We ran PBEsol ΔSCF on r2SCAN+rVV10 geometries on a Cl atom (bonded to Zr; one of 4 alike) of intact adsorbed ZrCl4 on amorphous SiO2 with a surface fluorine density of 4.1 nm⁻² (adsorbed at an areal density of 0.69/nm²) (remark: not checked against measurements; one small patch, and a learned potential made the glass; the surface is metastable, as it has a lower form) and found that its Cl 2p3/2 BE shift (reference: Cl attached to Zr in ZrCl4 vapor) is -0.80 eV.

We ran r2SCAN ΔSCF on r2SCAN+rVV10 geometries on a Cl atom (in Cl4W; bonded to W) of the adsorbed product of the step O-H* + WCl5 → O-WCl4* + HCl on HfO2(-111) (monoclinic, hydroxylated, 2.3 terminal OH nm⁻² + 2.3 bridging OH nm⁻²) (adsorbed at an areal density of 0.76/nm²) (remark: not checked against measurements; the product may have lower forms) and found that its Cl 2p3/2 BE shift (reference: Cl attached to H in HCl vapor) is -3.96 eV, its Cl 2p3/2 binding-energy shift excluding final-state relaxation, relative to Cl bound to H in gaseous HCl is -1.22 eV and its final-state contribution to the Cl 2p3/2 core-level shift relative to Cl bonded to H in gas-phase HCl is -2.74 eV.